C₂H₆Mg (P2₁/c) was studied in mTASK, where its average electron effective mass equals 0.48 m0.